{"compound": "Pb2Bi2S3Po2", "space_group": "P-3m1", "system": "neutral hydrogen in an interstitial position (H(i)), 36-atom host supercell", "method": "r2SCAN meta-GGA", "remark": "doubtful: the cell's symmetry or starting geometry may have kept it from a lower structure", "net spin magnetisation per cell [μB]": 1, "maximum site-projected spin moment [μB]": 0.604}
{"compound": "Mg3Zn3S4Se2", "space_group": "P3m1", "system": "substitutional gallium on the zinc site (GaZn) (site 2 of 3), 1 out of 12", "method": "DFT-LDA", "remark": "doubtful: the moment doesn't fit the electron count, so bands are partly filled on this k-mesh", "net spin magnetisation per cell [μB]": 0.738, "maximum site-projected spin moment [μB]": 0.156}
{"compound": "MgZn3Sn2O8", "space_group": "C2/m", "system": "neutral zinc vacancy (VZn) (6-fold site), 28-atom host supercell", "method": "r²SCAN+D3(BJ)-ATM", "net spin magnetisation per cell [μB]": 2, "maximum site-projected spin moment [μB]": 0.238}
{"compound": "ScAgSn2Se4", "space_group": "P2/m", "system": "substitutional cobalt on the silver site (CoAg), 1 out of 4", "method": "r²SCAN+rVV10", "net spin magnetisation per cell [μB]": 2, "maximum site-projected spin moment [μB]": 1.913}